| compound | case | functional | remark | result |
|---|---|---|---|---|
| W2Se3Te | sheet, +1.6% biaxial strain in its plane | RPBE | doubtful | E_vac − E_VBM 4.69 eV |
| pyrochlore La₂Zr₂O₇ | +4.5% strain along the [001] axis, no transverse cell relaxation | RPBE | - | calculated energy gap 3.99 eV |